| compound | space group | functional | direction-averaged hole mass m_h (harmonic mean) [m_0] |
|---|---|---|---|
| CdBH₅ | #15 | LDA | 1.005 |